DFT results

Br6InMnV (space group P312, No. 149)
functional: DFT-r2SCAN
lattice parameter a: 6.778 Å
unit cell dimension c: 6.535 Å
ρ: 4.471 g/cm^3
⟨dNN⟩: 2.658 Å

ordered PbSe0.5Te0.5 (space group Pmm2, No. 25)
functional: DFT-r2SCAN
lattice parameter a: 4.490 Å
unit-cell parameter b: 6.367 Å
unit cell dimension c: 4.583 Å
ρ: 7.870 g/cm^3
⟨dNN⟩: 3.068 Å